At the r2SCAN+rVV10 level, NbMoS4 (P-6m2, No. 187) shows a mean Bader basin volume (Nb) of 12.3 Å³, a mean Bader basin volume (Mo) of 12.8 Å³ and a mean Bader basin volume (S) of 21.8 Å³.
At the r2SCAN+rVV10 level, Cs2RbRhCl6 (Fm-3m, No. 225) shows an electron density of states mass of 2.6 m_e, an effective density of conduction states at 300 K of 1e+20 per cm³, a distance to the next conduction band of 0.16 eV, a hole mass of 6.7 m_e, a hole density of states mass of 18 m_e and an effective density of valence states at 300 K of 2e+21 per cm³.